| Formula | System | Functional | Remark | Result |
|---|---|---|---|---|
| pristine monoclinic HfO2(-111) | Si atom (bonded to H and 3 C) of intact adsorbed SiHMe3, adsorbed at an areal density of 0.76/nm² | PBEsol ΔSCF on r2SCAN+rVV10 geometries | not checked against measurements | core-level Si 2p3/2 binding-energy shift (relative to Si bonded to H and 3 C in gaseous SiHMe3) -0.02 eV |
| clean (001)-oriented C54 TiSi2 surface | Si atom (bonded to 4 O, and to Si of the surface) of intact adsorbed Si(OEt)4, adsorbed at an areal density of 0.64/nm² | PBEsol ΔSCF on r2SCAN+rVV10 geometries | not checked against measurements; the thin slab distorts; the surface is metastable, as it has a lower form | core-level Si 2p3/2 binding-energy shift (relative to Si bonded to 4 O in gaseous Si(OEt)4, after adding the adsorbate-free surface's work function) -1.98 eV |
| bare Cu(111) | Si atom (in SiH; bonded to H, and to 4 Cu of the surface) of the adsorbed product of the step SiH2* → SiH* + H* (earlier: SiH4 dissociates at its bond to H, then the fragment gives H to the face), coverage 1.14 per nm² | RPBE ΔSCF on r2SCAN+rVV10 geometries | not checked against measurements; the product may have lower forms | XPS chemical shift of Si 2p3/2 vs. Si bonded to 4 H in SiH4(g) (adsorbate-free surface work function added) -3.53 eV |
| bare Si(100), with buckled dimers (p(2×2)) | Si atom (bonded to 2 H and 2 N) of intact adsorbed SiH2(NHtBu)2, coverage 0.42 per nm² | PBEsol ΔSCF on r2SCAN+rVV10 geometries | not checked against measurements; at best metastable, as a reacted form is lower | core-level Si 2p3/2 binding-energy shift (relative to Si bonded to 2 H and 2 N in gaseous SiH2(NHtBu)2) 0.09 eV |
| gaseous trisilane (Si3H8) | Si atom (bonded to 2 H and 2 Si), in the isolated-molecule limit | CCSD(T) with a fixed core hole on r2SCAN+rVV10 geometries | - | Si 2p3/2 CLS relative to Si coordinated to 4 H in an isolated SiH4 molecule -0.93 eV |
| α-cristobalite SiO2(101) with 4.9 single silanols per nm² | Si atom (in a molecule with no bond to the surface; bonded to O and 3 C) of intact adsorbed SiMe3(OH), coverage 0.61 per nm² | r2SCAN ΔSCF on r2SCAN+rVV10 geometries | not checked against measurements | core-level Si 2p3/2 binding-energy shift (relative to Si bonded to O and 3 C in gaseous SiMe3(OH)) 0.15 eV; initial-state part of the Si 2p3/2 shift (relative to Si bonded to O and 3 C in gaseous SiMe3(OH)) 0.78 eV; final-state (screening) part of the Si 2p3/2 shift (relative to Si bonded to O and 3 C in gaseous SiMe3(OH)) -0.63 eV |
| clean (010) face of orthorhombic NiSi (Pnma, shortest axis b) | Si atom (in C3H10NSi; bonded to N and 3 C) of reacted SiMe3(NHSiMe3) (split into C3H9Si (on Si) and C3H10NSi (on Si)), adsorbed at an areal density of 0.44/nm² | r2SCAN ΔSCF on r2SCAN+rVV10 geometries | not checked against measurements; the thin slab distorts; the surface is metastable, as it has a lower form; other products may be lower | core-level Si 2p3/2 binding-energy shift (relative to Si bonded to N and 3 C in gaseous SiMe3(NHSiMe3), after adding the adsorbate-free surface's work function) -0.76 eV; initial-state part of the Si 2p3/2 shift (relative to Si bonded to N and 3 C in gaseous SiMe3(NHSiMe3), after adding the adsorbate-free surface's work function) 0.86 eV; final-state (screening) part of the Si 2p3/2 shift (relative to Si bonded to N and 3 C in gaseous SiMe3(NHSiMe3), after adding the adsorbate-free surface's work function) -1.62 eV |
| hydroxyl-terminated hexagonal La2O3(0001) with a surface OH density of 10.0 nm⁻² | Si atom (in Cl3Si; bonded to 3 Cl, and to O of the surface) of reacted SiCl4 (split into Cl3Si (on O) and Cl (on La)), adsorbed at an areal density of 0.83/nm² | HSE06 ΔSCF on r2SCAN+rVV10 geometries | not checked against measurements; one of several forms of this termination; the surface is metastable, as it has a lower form; other products may be lower; a little less sure, as it converged slowly | Si 2p3/2 CLS relative to Si coordinated to 4 Cl in an isolated SiCl4 molecule -3.50 eV |